Computed values

CoZn2Al2 in No. 139 by DFT-r2SCAN (remark: the magnetic order is undecided) → net magnetization 0.1 Bohr magnetons per atom
NiAs-type MnSb in P63/mmc by DFT-r2SCAN → ρ 6.79 g/cm3, energy above the lowest-energy combination of other phases -22 meV atom⁻¹, atomisation energy per atom 3.12 eV atom⁻¹, N(EF) 0.41 per eV per atom; vs experiment: density = 6.9 g/cm³
Mg2NI in I-42d by DFT-r2SCAN → formation energy per atom -0.9 eV atom⁻¹
MnOsIr3 in No. 8, double counting: fixed, kelvin: 600 by PBEsol+DMFT at 600 K with a fixed double counting, paramagnetic → energy gap from paramagnetic DMFT 0.0 eV, local magnetic moment at long times in dynamical mean-field theory 2.2 μB, instantaneous local moment from dynamical mean-field theory 2.87 μB
NaBiMn2O6 in No. 146 by r2SCAN+U → ρ 6.80 g/cm3, N(EF) 0.05 per eV per atom
RbHfO2F in Pmma by DFT-HSE06 → calculated band-gap energy 5.7 eV
NaFeAs2O7 in No. 5 by r2SCAN+U → formation energy per atom -1.7 eV atom⁻¹
CsCuH4 in P4/mmm by DFT-r2SCAN → formation energy per atom 0.1 eV atom⁻¹
TlBi2O4Br in P4/mmm by r2SCANh → calculated minimum direct energy gap 3.09 eV
potassium metaphosphate (KPO3) in No. 160 by DFT-r2SCAN → net magnetization 0.0 Bohr magnetons per atom
eskolaite (chromic oxide) by DFT-HSE06 → calculated band-gap energy 4.5 eV; vs experiment: band gap = 3.3 eV (crystalline)
vacancy-ordered double perovskite Cs2PdBr6 in Fm-3m by an optimally tuned hybrid (PBE-based, with a spin-orbit correction) → calculated difference between the minimum direct gap and the fundamental gap with the optimally tuned hybrid functional 0.13 eV
FePO4·H2O in No. 15 by r2SCAN+U+rVV10 → net magnetization 0.0 Bohr magnetons per atom
Tl2SiS3 in No. 2 by r2SCAN+rVV10 → V/N 28 A^3/atom
CaBi2Te4 in No. 166 by HSE06 with spin-orbit coupling → decrease in the HSE06 bandgap on including SOC 1.14 eV
BaMnCuAs2 in No. 66 by DFT-r2SCAN → formation energy per atom -0.8 eV atom⁻¹
Cs2GaSbF6 in No. 12, nonmagnetic calculation by DFT-r2SCAN → formation energy per atom -2.7 eV atom⁻¹
stannite Cu2HgSnSe4 by DFT-HSE06 → calculated band-gap energy 0.3 eV; vs experiment: band gap = 0.17 eV (stannite, 300 K, direct)
AgInTe2 in I-42d by DFT-PBE → net magnetization 0.0 Bohr magnetons per atom
MnAg7O2 in No. 166 by DFT-r2SCAN → V/N 15 A^3/atom
TiTa2B6 in No. 191, ion: Cu, by: interstitial by the learned potential PET-MAD (on structures that it relaxed and DFT didn't) → Cu interstitial migration barrier (MLIP) 0.31 eV
CsKCoF6 in F-43m by DFT-r2SCAN → ρ 3.62 g/cm3, energy above the lowest-energy combination of other phases 25 meV atom⁻¹, atomisation energy per atom 3.83 eV atom⁻¹
LiBaI3 in No. 74 by DFT-HSE06 → calculated band-gap energy 4.1 eV
Re7B3 in P63mc by DFT-r2SCAN → compression modulus 389 GPa; vs experiment: bulk modulus = 390 GPa (high-pressure X-ray diffraction)
Y2NbBe4S in No. 166, element: Be by PBEsol, harmonic → lowest Γ-point optical phonon frequency (PBEsol, negative if imaginary) 116 cm^-1, ω_max(Γ) (PBEsol, no NAC) 614 cm^-1, PBEsol frequency of the softest cell-doubling mode (negative values denote imaginary modes) 70 cm^-1, largest imaginary phonon frequency from PBEsol (shown as negative, 0 if none) 0 cm^-1, maximum lattice vibrational frequency at the PBEsol level 614 cm^-1, average phonon wavenumber in GGA-PBEsol 334 cm^-1
K5Pb3As3 in Pnma by DFT-HSE06 → calculated minimum direct energy gap 1.25 eV
Li2CuS2 in No. 115 by DFT-r2SCAN → V/N 16 A^3/atom
TiNbSn in P63/mmc by DFT-r2SCAN → calculated band-gap energy 0.0 eV
Te4O11F2 in No. 20 by DFT-r2SCAN → formation energy per atom -1.0 eV atom⁻¹
MnVO4 in No. 13 by r2SCAN+U → largest atomic magnetic moment 3.27 μB, net magnetization 0.79 T, abs(P(EF)) 100 %, magnetic energy difference ΔE = E_other − EFM (lowest-energy other order) 17 meV per magnetic atom
BFO (BiFeO3) in No. 199 by r2SCAN+U → calculated band-gap energy 2.3 eV
fergusonite lutetium tantalate in No. 15 by r2SCANh → formation energy per atom -3.5 eV atom⁻¹